Simulation summary

Within one-shot HSE06 on r2SCAN+rVV10 orbitals and geometries, a slab model of the monoclinic HfO2 (100) surface (P21/c, free-standing, 6 cation layers) (1 O per face in a 27 Å² surface unit cell, each replaced with 2 Cl) (remark: not checked against measurements; the k-mesh can miss a band edge) is found to have an average ionization potential of the two surfaces of 8.87 eV, an E_vac − E_CBM averaged over both faces of 3.50 eV and a theoretical band gap (counting any surface states) of 5.4 eV.
Within r²SCAN, an As_{Si} center in α-quartz SiO2 [P3_221] (charge -1, atom: O with 1 Si at 1.57 Å and 1 As at 1.94 Å, 1.9 Å from the defect) is found to have a QTAIM atomic charge of O in the ground state of -1.49 e and a change in O Bader charge relative to the perfect crystal of 0.13 e.
An O atom (bonded to 1 In, 1 Ga and 1 Zn; 2.93 Å from the defect) at interstitial H (charge -1; as a hydroxyl; nearest metals Zn at 2.6 Å, Zn at 2.7 Å, In at 2.7 Å, Ga at 3.1 Å and Ga at 3.3 Å) in amorphous-phase InGaZnO4 was studied in r²SCAN (remark: such values missed their lab check; a learned potential made the glass; metals trap two of the electrons, and in HSE06 such forms are almost never as stable as charge +1; includes a lasting rearrangement of the glass), where its C_Q(¹⁷O) equals 4.40 MHz and its EFG asymmetry parameter η equals 0.76.
A surface Ru atom (bonded to 9 Ru, and to F of the adsorbate; 1.2 Å below the adsorbate-free surface's top heavy atom) beside reacted CF2 (split into CF (on Ru) and F (on Ru)) on Ru(0001), with a quarter layer of O in hcp hollows (2×2) (coverage 0.99 per nm²) was studied in r2SCAN+rVV10 (remark: other products may be lower), where its lower end of the Ru–Ru bond-length range equals 2.55 Å, its largest bond length d(Ru–Ru) equals 2.74 Å and its r(Ru_surf–F_ads) equals 2.08 Å.